Simulation summary

| Compound | Space group | Case | Theory | Remark | Result | expt. |
|---|---|---|---|---|---|---|
| orthorhombic MgIrO4 | #30 | substitutional P on the O site (P_O) (next to 2 Ir and 1 Mg), 1/16 substitution | GGA-PBEsol | - | density of states within about 0.4 eV of the Fermi energy 0.633 states/eV per atom | - |
| tetragonal BaSrMn2O5 | #123 | neutral vacant O site (Va_O) (site 1 of 2), supercell of 36 atoms | r2SCAN meta-GGA | not the ground state | mean outward relaxation of the nearest neighbours around the defect 0.082 Å; maximum host-atom displacement Δr_max 0.082 Å | - |
| orthorhombic MgLa2Pt3Zn4 | #21 | substitutional Hg on the Zn site (Hg_Zn) (site 1 of 3), 1/12 substitution | r2SCAN meta-GGA | - | substitution energy E_sub 0.6 eV | - |
| orthorhombic Ti3Ga5 | #47 | neutral vacant Ga site (Va_Ga) (site 1 of 4), supercell of 32 atoms | GGA-PBEsol | - | density of states within about 0.4 eV of the Fermi energy 0.580 states/eV per atom | - |
| SrLaAgSeTe2 | Cmcm | neutral Se-on-Te antisite, 36-atom cell | BLYP | - | calculated maximum gap around the Fermi energy 1.299 eV; calculated occupied-unoccupied gap 1.299 eV | - |
| CsCl-type ZrCo | - | - | r2SCAN meta-GGA | not the ground state | cell length a 3.207 Å | a = 3.197 Å (B2) |
| (010) orthorhombic MgNiIn surface | #62 | 8.6 Å thick | HSE03 | - | density of states within about 0.2 eV of the Fermi energy 0.434 states/eV per atom | - |
| monoclinic Hg2SO4 | #13 | - | DFT-LDA | doubtful: it includes the strain energy of another functional's geometry | formation enthalpy -1.2 eV atom⁻¹ | formation enthalpy -743.58 kJ/mol (298 K) |